| crystal | symmetry | system | theory | remark | result |
|---|---|---|---|---|---|
| Si₂N₂O (disilicon dinitride oxide) | Cmc2₁, #36 | sinoite structure, axes c < b < a, shear on (001) along [110], other stresses relaxed | r²SCAN | - | relative change in shear-plane spacing at 21% shear strain -0.9 %; relative change in shear-plane spacing at 24.5% shear strain -1.2 %; relative change in shear-plane spacing at 26.2% shear strain -1.4 %; relative change in shear-plane spacing at 28% shear strain -1.6 %; relative change in shear-plane spacing at 28.9% shear strain -1.8 %; relative change in shear-plane spacing at 31.5% shear strain -2.6 % |
| HfC (hafnium(IV) carbide) | Fm-3m, #225 | Ga incorporated on the Hf sublattice | RPBE on r²SCAN geometries | not checked against measurements | Ga impurity formation energy, referenced to bulk Ga and bulk Hf 5.71 eV |
| CdTe (cadmium(II) telluride) | - | H at an interstitial site next to H at an interstitial site, charge 0, D2d symmetry, local vibrational mode: the 3rd highest of 5, mainly a rattling of the whole H2 molecule | r²SCAN | - | fractional contribution of one of the defect's two hydrogen atoms to the kinetic energy of the mode 0.50; mode kinetic energy fraction on the second of the defect's two H atoms 0.50; angle between ⟨100⟩ and the displacement of the other of the two H atoms in the defect 3 ° |
| monoclinic zirconium(IV) oxide | - | Mn incorporated on the Zr sublattice, charge -2, spin 5/2, about C1 symmetry, nucleus: O with 3 Zr at 2.11 to 2.20 Å and 1 Mn at 2.23 Å, 2.23 Å from the atom with the most spin, mean of 2 alike | r²SCAN on HSE06 geometries | - | e²qQ/h for ¹⁷O -0.71 MHz; Voronoi atomic spin population ρ 0.037 electrons |
| 4H-SiC | P63mc | Mg on Si's site next to vanadium (V, which isn't a vacancy) on Si's site, in its lowest form at each charge | DD-r²SCAN | not checked against measurements | relaxation volume in charge state 0 9.4 Å3; dE_f/dε for biaxial strain in the (001) plane, tension positive, q = 0 -259 meV/%; lowest slope of formation energy vs. tensile strain among defect orientations, uniaxial stress along [100], charge 0 -157 meV/%; rate of change of the formation energy with uniaxial-stress tensile strain along [100], q = 0, highest value over orientations -76 meV/% |
| GaAs (gallium monoarsenide) | - | S incorporated on the As sublattice next to H at an interstitial site, charge +1, spin 1/2, about C3v symmetry, nucleus: Ga with 4 As at 2.44 to 2.45 Å, 6.78 Å from the atom with the most spin, mean of 3 alike | PBEsol on HSE06 geometries | this charge is never the stable one | Voronoi atomic spin population ρ 0.017 electrons |
| thermal ALD of Ni on Ni(111) from Ni(CO)4, then O3, then H2 | - | doses: 10 Pa for 2 s then 100 Pa for 10 s then 100 Pa for 10 s, with 5 s purges | a mean-field microkinetic model on r²SCAN+rVV10//rev-vdW-DF2 (worse than guessing on published processes) | this model missed its lab check; the model has no sink for the precursor's carbon, so any that stays limits growth; saturation is unsure, as dense layers rebuild the surface; unlimited, CVD-like growth from an endless supply of gas | net GPC (Ni, 100 °C) 3.5 atoms/nm² |
| reactant complex of the gas-phase protolysis Pt(MeCp)(CH3)2Cl + HCl → Pt(MeCp)(CH3)Cl2 + CH4 | - | calculated as a singlet | ωB97X-D3(BJ) | - | S − ΣS(free reactants) at 298 K, 1 bar -138.3 J/(mol K); Hirshfeld fragment charge (first reactant) 0.08 e |
| α-quartz SiO2 | P3221 | P on Si's site next to Zr on Si's site, charge 0, spin 1/2, about C1 symmetry, nucleus: O with 1 Si at 1.63 Å and 1 P at 1.64 Å, 1.64 Å from the atom with the most spin | HSE | this charge is never the stable one | ¹⁷O principal hyperfine coupling constant (smallest in magnitude) -140 MHz; ¹⁷O principal hyperfine coupling constant (middle by magnitude) -141 MHz; ¹⁷O principal hyperfine coupling constant (largest in magnitude) -207 MHz; A_iso^core(¹⁷O) 15.3 MHz |
| AlGaSb₂ | P-4m2, #115 | Pd incorporated on the Ga sublattice, ordered phase of the alloy | HSE | spin-orbit coupling matters here, and is left out; may be too deep; less sure for a partly filled d or f shell; a charge may not be stable; a lower state may be missing | trap level E_t − E_v (-1/-2) 0.81 eV; trap depth E_c − E_t (-1/-2) 0.28 eV |
| HfZrO4 | Pc | F on O's site next to interstitial H, on the O site with 1 Hf + 2 Zr neighbours at a mean 2.11 Å, net spin 0 μB at charge 0 and 1 μB at charge -1 | HISS | one charge is never the lowest (negative U); from an extrapolated curve; such barriers missed their lab check, and real ones can be far lower | E_b,n (classical, CC diagram, q = 0 before capture) 0.02 eV; Marcus electron-capture barrier, q = 0 0.02 eV |
| Al vacancy near the pseudomorphic Al₀.₅Ga₀.₅N/GaN(0001) interface | - | 4.1 Å into the Al0.5Ga0.5N from interface 1, the Ga face, (0001), of GaN against Al0.5Ga0.5N, at a site bonded to 4 N, Fermi level at the VBM of GaN, against fcc Al | HSE | one site in one model; a hybrid's energy for a metal is a doubtful reference; not checked against measurements | formation energy, charge state 0 9.67 eV; formation energy, charge state -1 11.07 eV; formation energy, charge state -2 12.88 eV; formation energy, charge state -3 14.96 eV |
| Ti₃SiC₂ (titanium carbosilicide) | P6₃/mmc, #194 | vacancy-assisted Mg migration, substitutional on the Si site, paired with V_Si | optB86b-vdW on r²SCAN geometries | the same calculation in r2SCAN missed its lab check | activation energy of diffusion at a fixed vacancy concentration 1.13 eV |
| hydroxylated monoclinic-phase HfO₂ (-111), OH site density 2.3 per nm² terminal plus 2.3 per nm² bridging | - | reaction O-Co(C5H5)* + H2O → O-Co(OH)* + CpH (co-reactant's ligand exchange; following O-H* + CoCp2 → O-Co(C5H5)* + CpH; the grafted Co is bonded to two O of the surface), 1.31 nm² supercell | transition-state theory on RPBE//r²SCAN+rVV10 | r2SCAN+rVV10 missed its lab check on barriers; a spin crossing wasn't calculated; the barrier may be largely the molecule's release from another site | log10 of the reaction rate per free site in s⁻¹ from the gas at 1 Torr and 300 °C -1.9; log10 of the reaction rate per free site in s⁻¹ from the gas at 1 Torr and 400 °C -1.3; log10[k(100 °C)/s⁻¹], starting from the adsorbed state -0.9; log10[k(200 °C)/s⁻¹], starting from the adsorbed state 2.0; log10[k(300 °C)/s⁻¹], starting from the adsorbed state 3.9; log10[k(400 °C)/s⁻¹], starting from the adsorbed state 5.2 |
| H₂O* + Cl* → HCl* + OH* on Mo(321) predosed to 7.2 Cl per nm² | - | supercell area of 1.11 nm² | optB88-vdW//rev-vdW-DF2 | not checked against measurements | reaction energy at infinite separation of the adsorbed species 0.66 eV |
| extra Ag atom at an interstitial site near the amorphous Al₂O₃/amorphous InGaZn₄O₇ interface | - | 0.1 Å from interface 1 on the a-InGaZn₄O₇ side, q = +3: 4 O neighbours, q = +1: 4 O + 1 Zn neighbours | r²SCAN | one site in one model; one charge is only metastable; the glass itself may hold the carrier; not converged with the cell's size; its depth differs with its charge | (+3/+2) charge transition level above the VBM of amorphous InGaZn₄O₇ -0.18 eV |